(0001)-oriented α-Al$_{2}$O$_{3}$ with a hydroxylated surface (15.3 bridging OH sites/nm²), ordered monolayer of the aminosilane C22H49NSi (O-H* + R-SiMe2(NMe2) → O-SiMe2R* + HNMe2, R = octadecyl) | BEEF-vdW on rev-vdW-DF2 geometries (remark: not checked against measurements; a small difference, which magnifies errors) | energy change per molecule added on taking the packing density from 2.04 to 2.56 per nm² (negative if energy is released) -1.1 eV | energy change per molecule added on taking the packing density from 2.56 to 3.41 per nm² (negative if energy is released) 3.4 eV
Si (elemental silicon), substitutional gold (Au$_\text{Si}$), total magnetic moment 1 μB for q = 0 and 0 μB for q = -1 | HSE06 (remark: the spin is unsure; the carrier changes its orbital on the way; such barriers missed their lab check, and real ones can be far lower) | Marcus barrier height for electron trapping at the defect with charge 0 0.32 eV | Marcus barrier for hole capture in charge state -1 0.44 eV